Simulation summary

[DFT (LDA)] CaZn3Ta4N4O8 (P-42m) (remark: doubtful: it includes the strain energy of another functional's geometry): ΔE_mix vs. I4/mcm CaTaNO2 and I4/mcm ZnTaNO2 = 0.391 meV atom⁻¹